Simulation summary

Ag6Be3Sn2MoTe11Br (Cm) by r2SCAN+rVV10 (remark: the magnetic order is undecided) → magnetic moment 0.12 μB/atom
dolomite-type MgSn(BO3)2 by r2SCAN+rVV10 → magnetic moment 0.00 μB/atom
Sc7Ta8N16 (P-3m1) by r2SCAN → magnetic moment 0.00 μB/atom
NaPd3O4 (Pmmm) by r2SCAN → magnetic moment 0.00 μB/atom
TiNbV2O9F (P4/n) by r2SCAN+U+rVV10 → magnetic moment 0.00 μB/atom
thallium antimony sulfide (R-3) by r2SCAN → magnetic moment 0.00 μB/atom
RuPt2 (P-3m1) by r2SCAN → magnetic moment 0.00 μB/atom
TiV2MoO10 (P4) by r2SCAN+U (remark: the magnetic order is undecided) → magnetic moment 0.00 μB/atom
MgTiN2 (R-3m) by r2SCAN → magnetic moment 0.00 μB/atom
HfAl4C4 (P-6m2) by r2SCAN → magnetic moment 0.00 μB/atom
GeMoO5 (P4/n) by r2SCAN+rVV10 → magnetic moment 0.00 μB/atom
Ti3Mo2Au3C4 (P-3m1) by r2SCAN → magnetic moment 0.00 μB/atom